Simulation summary

Mg₄YLa [F4̄3m]
functional: r2SCAN
formation energy: -0.12 eV per atom

CrLiN₂ [Pna2₁]
functional: r2SCAN
formation energy: -0.60 eV per atom

In₃Fr [I4̄m2]
functional: r2SCAN
formation energy: -0.25 eV per atom

La2Cu4Ga3Si [P-4m2]
functional: r2SCAN
formation energy: -0.48 eV per atom

Ti₂Se₃ [P3̄1c]
functional: r2SCAN
formation energy: -1.36 eV per atom

Na-ordered gamma-Co₂NaO₄
functional: r2SCAN+U
formation energy: -1.33 eV per atom

CaLaZnSn [F-43m]
functional: r2SCAN
formation energy: -0.57 eV per atom

C₂₃H₃₂N₄ [P1]
functional: r2SCAN+rVV10
formation energy: -0.05 eV per atom

AuCu₆Pd [P4/mmm]
functional: r2SCAN
formation energy: -0.08 eV per atom

Ca2MnGeO6 [P21/c]
functional: r2SCAN+U
formation energy: -2.55 eV per atom

NbSiP [I4/mmm]
functional: r2SCAN
formation energy: -0.63 eV per atom

YAgSe2 [P-3m1]
functional: r2SCAN
formation energy: -1.41 eV per atom